First-principles data

Q: What does r²SCAN molecular dynamics give for one impact of a neutral 4 eV Xe atom on Pt(111) without adsorbates (polar angle of incidence 45°, impact parameters of 1.63 Å and 1.95 Å with respect to two first-layer Pt atoms, surface temperature 0 K, depth counted downward from the top host atom) (remark: one trajectory, not a mean)?
A: The instantaneous penetration depth of the projectile at 1.3 fs is -4.42 Å, the instantaneous penetration depth of the projectile at 27.2 fs is -3.97 Å, the instantaneous penetration depth of the projectile at 53.7 fs is -3.50 Å, the instantaneous penetration depth of the projectile at 80.1 fs is -3.04 Å, the instantaneous penetration depth of the projectile at 107 fs is -2.58 Å and the instantaneous penetration depth of the projectile at 135.9 fs is -2.17 Å.

Task: estimate the r²SCAN molecular dynamics result for one impact of a neutral 5 eV O atom on clean monoclinic HfO2(-111) surface (incidence along the surface normal, impact parameter 0.80 Å with respect to O at 1.2 Å depth and 1.59 Å with respect to Hf at 1.2 Å depth, surface temperature 0 K, depth counted downward from the top host atom) (remark: one trajectory, not a mean).
Answer: instantaneous penetration depth of the projectile at 46.1 fs 0.54 Å, instantaneous penetration depth of the projectile at 70.5 fs 0.59 Å, instantaneous penetration depth of the projectile at 94.2 fs 0.92 Å, instantaneous penetration depth of the projectile at 133 fs 0.73 Å, instantaneous penetration depth of the projectile at 201.3 fs -0.09 Å and instantaneous penetration depth of the projectile at 237 fs 0.03 Å

Q: What does r²SCAN molecular dynamics give for one impact of a neutral 50 eV Ar atom on initially clean Si(100)-p(2×2) buckled-dimer surface with F at a coverage of 13.5 × 10¹⁴ cm⁻² (incident at 75° from the normal, on a line that passes 1.42 Å from F 0.9 Å above the top and 1.69 Å from F 0.3 Å above the top, slab at 0 K, depths below the host's highest atom, negative above it) (remark: one trajectory, not a mean)?
A: The instantaneous penetration depth of the projectile at 0.8 fs is -3.81 Å, the instantaneous penetration depth of the projectile at 5 fs is -3.64 Å, the instantaneous penetration depth of the projectile at 9.2 fs is -3.47 Å, the instantaneous penetration depth of the projectile at 13.4 fs is -3.30 Å, the instantaneous penetration depth of the projectile at 17.6 fs is -3.14 Å and the instantaneous penetration depth of the projectile at 21.8 fs is -2.99 Å.

Q: What does r²SCAN molecular dynamics give for one impact of a neutral 8 eV He atom on W(100) without adsorbates (0° off-normal, 0 K slab, initial line of flight 1.63 Å from W in the top layer and 1.06 Å from W at z = 1.5 Å, depth z positive into the slab from the outermost host atom) (remark: one trajectory, not a mean)?
A: The instantaneous penetration depth of the projectile at 23.4 fs is 0.54 Å, the instantaneous penetration depth of the projectile at 26.6 fs is 0.64 Å, the instantaneous penetration depth of the projectile at 39.5 fs is -0.01 Å, the instantaneous penetration depth of the projectile at 48.3 fs is -1.23 Å, the instantaneous penetration depth of the projectile at 52 fs is -1.86 Å and the instantaneous penetration depth of the projectile at 59.2 fs is -3.12 Å.